First-principles data

With r²SCAN molecular dynamics, we obtain for one impact of a neutral 50 eV Ar atom on α-cristobalite SiO2(101) with 2.4 OSiMe3 and 2.4 OH per nm² (incident along the normal, on a line that passes 1.79 Å from H 0.4 Å above the top and 1.19 Å from H 0.1 Å below the top, slab at 0 K, depths below the host's highest atom, negative above it) (remark: the slab is thin for this impact; one trajectory, not a mean) a depth of the incident particle at 423 fs of 4.49 Å. With r²SCAN molecular dynamics, we obtain for one impact of a neutral 15 eV Ar atom on O-covered W(110) (14.2 O nm⁻², added to the bare surface) (incident along the normal, aimed at a point 0.1 Å from the middle of the widest gap between the top atoms, on a line that passes 1.47 Å from O 1.2 Å above the top and 1.59 Å from O 1.2 Å above the top, slab at 0 K, depths below the host's highest atom, negative above it) (remark: one trajectory, not a mean) a depth of the incident particle at 64.3 fs of -2.16 Å, a depth of the incident particle at 77 fs of -2.79 Å, a depth of the incident particle at 88.8 fs of -3.43 Å, a depth of the incident particle at 100.6 fs of -4.06 Å and a depth of the incident particle at 112.3 fs of -4.69 Å. Calculations on one impact of a neutral 50 eV Kr atom on pristine Si(100) in the p(2×2) asymmetric-dimer structure (incident along the normal, on a line that passes 1.79 Å from Si at the top and 0.84 Å from Si 1.4 Å below the top, slab at 0 K, depths below the host's highest atom, negative above it) with r²SCAN molecular dynamics (remark: one trajectory, not a mean) yield a depth of the incident particle at 38.1 fs of 0.32 Å, a depth of the incident particle at 39.6 fs of 0.45 Å, a depth of the incident particle at 116.7 fs of 3.29 Å, a depth of the incident particle at 314.7 fs of 3.99 Å, a depth of the incident particle at 524.7 fs of 0.29 Å and a depth of the incident particle at 704.7 fs of -2.50 Å. Calculations on one impact of a neutral 25 eV Ar atom on β-phase Si$_{3}$N$_{4}$(0001) with Si–H at 6.0 per nm² and NH at 6.0 per nm² (incident along the normal, on a line that passes 0.10 Å from H 0.6 Å above the top and 0.53 Å from N 0.2 Å below the top, slab at 0 K, depths below the host's highest atom, negative above it) with r²SCAN molecular dynamics (remark: one trajectory, not a mean) yield a depth of the incident particle at 1.2 fs of -3.58 Å, a depth of the incident particle at 7.1 fs of -2.93 Å, a depth of the incident particle at 13 fs of -2.29 Å, a depth of the incident particle at 19.8 fs of -1.59 Å, a depth of the incident particle at 26.2 fs of -1.09 Å and a depth of the incident particle at 28.6 fs of -0.93 Å.